crystal & system & theory & remark & change in surface dipole moment per simulation cell upon adsorption (positive when its positive end faces outward) [e Å] & ZPE correction to the adsorption energy [eV] & entropy change upon adsorption within the harmonic approximation, T = 250 °C, p = 1 bar [J/(mol K)] \\
\hline
aminated m-HfO$_2$(001) (3.8 μ-NH$_2$ and 3.8 μ-OH per nm²) & RuO4 adsorbed, 1.06 nm² cell & r2SCAN+rVV10 & includes a rearrangement of the surface; the slab has a lower form & -0.11 & 0.04 & -176 \\